Computed values

At the r2SCAN+rVV10 shifted to the HSE06 gap level, delta-GeS2 shows a direct absorption onset at α = 1 μm⁻¹ of 3.59 eV, a computed onset energy in excess of the band gap E_g of 0.24 eV, a direct absorption onset at α = 10 μm⁻¹ of 3.93 eV, a coefficient of direct absorption for 589 nm light of 0.00 per μm and a maximum theoretical PV efficiency for a 0.5-micrometer-thick absorber (direct absorption only) of 0.9 %.
At the r²SCAN level, Co3Sn5Sb in P2/m shows a Bader partial charge averaged over Co sites of -0.56 e, a Bader partial charge averaged over Sn sites of 0.31 e and a Bader partial charge averaged over Sb sites of 0.11 e.
At the r²SCAN level, SnCoMgLa2 in P4/mmm shows a wavelength at the reflectance minimum of 500 nm and a reflectivity at the bottom of the spectral dip of 45 %.
According to r²SCAN, Ba5Pt2 in C2/c has a DOS at the Fermi level of 0.71 per eV per atom.
According to r²SCAN, PdRh2Ni in P4/mmm has a magnetisation μ_0M of 0.72 T and a spin polarization P at the Fermi energy of -43 %.
According to HSE, UK2Cl4F2 in P-1 has a maximum absolute site-projected moment within U spheres of 1.60 Bohr magnetons.
According to r²SCAN, PtIrCa6Sr2 in Fm-3m has a shear modulus G of 16.6 GPa, a Young's modulus E of 42.0 GPa, a Poisson's ratio of 0.27, a calculated density of 3.63 g/cm³, an incompressibility K of 29.9 GPa and a universal elastic anisotropy (A_U) of 0.47.
According to r²SCAN, ZnIr4Hf2Sc in R-3m has a V/N of 16 Å3/atom.